We ran r²SCAN+rVV10 on polar orthorhombic (Pca21) Hf0.5Zr0.5O2 with La on 6.25% of the cation sites and P on 6.25% of the cation sites (stress-free, one quasi-random Hf14Zr14La2P2O64 cell) (remark: the polar phase is strongly distorted; a more distorted form of the stress-free polar phase is lower) and found that its Born effective charge Z* of La (average) is 4.30 e, its Born effective charge Z* of Hf (average) is 5.20 e, its Born effective charge Z* of Zr (average) is 5.31 e, its Born effective charge Z* of P (average) is 4.25 e and its Born effective charge Z* of O (average) is -2.57 e.
We ran LAK on r²SCAN geometries on a Zn atom (bonded to 4 O at 1.95 to 2.03 Å) in indium zinc oxide (amorphous, 1 In per 1 Zn) (pristine structure from quench run 1) (remark: such values missed their lab check; a learned potential made the glass) and found that its C_Q(⁶⁷Zn) is -10.8 MHz.
We ran HSE06 (partly with r²SCAN force constants) + T-matrix and Boltzmann transport on As_O in bixbyite indium sesquioxide (As relaxes away from the ideal site, net defect charge +1, phonon scattering by carriers not included) (remark: the same calculation in r2SCAN missed its lab check on dopants that give free carriers; the defect's scattering is probably a little low) and found that its critical defect density n_c for a 10% loss of lattice thermal conductivity (LTC) at 300 K is 2.5e+19 per cm³ and its critical defect density n_c for a 50% loss of lattice thermal conductivity (LTC) at 300 K is 5.1e+20 per cm³.
We ran rev-vdW-DF2 on r²SCAN+rVV10 geometries on one nickel atom on a suspended hexagonal BN single layer with one nitrogen monovacancy (remark: the same calculation in r2SCAN+rVV10 missed its lab check) and found that its binding energy at the global-minimum site with respect to the free atom, positive if bound is 5.02 eV, its ΔE_TS for atom permeation, referenced to the gas-phase atom is -2.34 eV, its ΔE_min (ref. adatom on pristine sheet) is -3.91 eV and its relative energy of the pass-through transition state (zero: adatom on pristine sheet) is -1.23 eV.
We ran r²SCAN+rVV10 on ilmenite-type NaTaO3 (stress-free, space group R-3) (remark: not checked against measurements; the ilmenite-type cell's phonons weren't tested) and found that its average Na bond length is 2.377 Å, its effective co-ordination number of sodium is 5.9, its average Ta bond length is 1.978 Å and its effective co-ordination number of tantalum is 5.6.
We ran PBE0-D3(BJ)//ωB97X-D3(BJ) on the gas-phase ion-pair formation e⁻ + SiF3(OtBu) → SiF3⁻ + OtBu⁺ (rearranged) + e⁻ (remark: not checked against measurements) and found that its thermodynamic threshold (T = 0 K) is 8.85 eV.
When SiC (polytype 3C, space group F-43m, dopant Ga, C-site dopant occupancy 3.12%, concentration 1.5×10²¹ cm⁻³) (neutral dopants arranged periodically, fixed undoped r2SCAN cell, without spin-orbit interaction) is calculated with TASK on r²SCAN geometries (remark: not checked against measurements; the valence band edge is ill-defined), the computed mean energy of the minority-spin Ga p level in the gap (above the valence band edge) is 1.10 eV, the computed bottom of the minority-spin Ga p level in the gap (above the valence band edge) is 0.76 eV, the computed top of the minority-spin Ga p level in the gap (above the valence band edge) is 1.37 eV, the filling of the minority-spin Ga p level in the gap is 67 % and the share on Ga of the minority-spin Ga p level in the gap is 31 %.
We ran r²SCAN on Si_Mo in AlMo3 (space group Pm-3n) and found that its defect relaxation volume (216-site supercell) is -1.5 Å^3, its shortest defect–Mo distance is 2.46 Å and its Bader net charge of the silicon atom forming the defect is -0.66 e.
We ran r²SCAN on manganese in fcc copper at the (111)/(-1-15)[1-10] asymmetric tilt boundary (Σ = 9) (solute swapped for a Cu atom 3.2 Å from the plane of the boundary, one per 1.00 nm² of boundary area) (remark: this method missed its lab check) and found that its segregation energy ΔE_seg from a bulk Cu substitutional site (negative if bound) is -0.15 eV.
We ran HSE06 on r²SCAN geometries on a Zn atom (neighbours O at 1.94, 1.96 and 2.07 Å; H at 1.62 Å; nearest metal Zn at 2.67 Å; 1.62 Å from the defect) at interstitial H (charge -1; as H on metal; nearest metals Zn at 1.6 Å, Zn at 1.7 Å, Ga at 2.7 Å, In at 2.9 Å and In at 3.3 Å) in InGaZnO4 (amorphous, quench rate = 3 K/ps) (remark: such values missed their lab check; a learned potential made the glass; usually not the lowest form at this charge) and found that its C_Q(⁶⁷Zn) is 27.3 MHz and its EFG asymmetry parameter η is 0.84.
When the reaction SiH3(NiPr2) → SiH2(NiPr2)* + H* (SiH3(NiPr2) = (diisopropylamino)silane) at a full inhibitor layer of aniline (bound by aniline → C6H6N* + ½ H2; 2.6 per nm²) on bare Mo(110) (1.54 nm² cell, gas at 10 Pa) is calculated with transition-state theory on r²SCAN+rVV10 (remark: not checked against measurements; with estimated vibrations), the k_B T² d ln k/dT for the reaction from the adsorbed state at 250 °C is 1.41 eV, the log10 of the pre-exponential factor for the reaction from the adsorbed state in s⁻¹ at 250 °C is 12.0, the log10 of the forward rate constant from the adsorbed state (s⁻¹) at 250 °C is -1.6 and the log10 of the reactive uptake coefficient at 250 °C is -14.6.
When the Cr + Y system (two neutral atoms in free space) (state: lowest found, energy reference: free atoms) is calculated with scalar-relativistic PBE0 (remark: not checked against measurements), the interaction potential at an internuclear distance of 0.6 Å is 885.7 eV, the interaction potential at an internuclear distance of 0.7 Å is 522.6 eV, the interaction potential at an internuclear distance of 0.8 Å is 304.9 eV, the interaction potential at an internuclear distance of 0.9 Å is 180.4 eV, the interaction potential at an internuclear distance of 1 Å is 110.7 eV and the interaction potential at an internuclear distance of 1.1 Å is 67.89 eV.
When the gas-phase reaction Zr(OMe)4(OMe2) → Zr(OMe)4 + Me2O is calculated with PBE0-D3(BJ) (remark: not checked against measurements), the BDE at 298 K is 36.9 kJ/mol and the ΔrS(298 K, 1 bar) is 140 J/(mol K).
We ran HSE06 on r²SCAN+rVV10 geometries on a vdW heterojunction of 1L PtSe2 on 1L GaSe with antiparallel AbbA-BaC stacking order (stacking listed bottom to top, anions in uppercase, layers strained to a common in-plane lattice constant) (remark: not checked against measurements) and found that its computed energy gap is 1.77 eV.
We ran HSE on Al on Si's site in alpha-quartz SiO2 (space group P3221) (remark: a lower state may be missing; not checked against measurements) and found that its zero-phonon line for electron capture in charge state 0 is 6.48 eV, its relaxation energy E_rel (electron capture, initial charge 0) is 1.34 eV, its mean phonon energy E_ph for capture of an electron by the 0 charge state is 93 meV, its lower limit of the Huang-Rhys parameter for electron capture at q = 0 is 14.4, its classical electron capture barrier for charge state 0 is 4.92 eV and its emission peak energy for radiative electron capture in charge state 0 is 5.14 eV.
We ran ωB97X-D3(BJ) on the gas-phase activation of CH3CH2I by Rh(acac)(CO) to give the oxidative-addition product Rh(C2H5)(acac)I(CO) (acac: acetylacetonate) and found that its reaction entropy ΔS_r (298 K, 1 bar) is -184.4 J/(mol K) and its ZPE correction to ΔH_rxn is 5.1 kJ/mol.